First-principles data

We ran PBEsol on the band of the scissor of SiH2 bonded to Ge and Si (one mode per cell) at the reacting site after the step Si2H6(g) → Si2H5* + H* (at neighbouring atoms of two dimers in one row (bare Si and bare Ge)) on clean Si(001)-2×1 (2.4 nm² cell) (remark: the product may have lower forms) and found that its harm. freq. is 845 cm^-1.
We ran r2SCAN on an O atom (bonded to 2 In, 1 Ga and 1 Zn; 3.17 Å from the defect) at an O vacancy (charge 0; the missing O was bonded to 2 In and 1 Ga; nearest metals In at 1.7 Å, In at 1.9 Å, Ga at 2.3 Å, In at 3.3 Å and In at 3.7 Å) in amorphous In-Ga-Zn-O (In:Ga:Zn = 3:1:2) (remark: such values missed their lab check; a learned potential made the glass; it may ionize in a larger cell; the sign means little, as η is near 1) and found that its electric quadrupole coupling constant C_Q of the O-17 nucleus is -4.66 MHz and its quadrupolar asymmetry is 0.97.
We ran r2SCAN ΔSCF on r2SCAN+rVV10 geometries on a C atom (bonded to 3 H and C; one of 2 alike) of intact adsorbed HNEt2 on amorphous Al2O3 with 7.2 OH per nm² (coverage 0.90 per nm²) (remark: not checked against measurements; one small patch, and a learned potential made the glass; the surface is metastable, as it has a lower form) and found that its core-level C 1s binding-energy shift (relative to C bonded to 3 H and C in gaseous HNEt2) is -0.17 eV, its initial-state part of the C 1s shift (relative to C bonded to 3 H and C in gaseous HNEt2) is 0.70 eV and its final-state (screening) part of the C 1s shift (relative to C bonded to 3 H and C in gaseous HNEt2) is -0.87 eV.
We ran r2SCAN+rVV10//rev-vdW-DF2 on SiHI3* → SiI3* + H* on Ni/Si-terminated NiSi(111) (remark: not checked against measurements) and found that its reaction energy E_rxn, non-interacting separate adsorbates is -1.69 eV.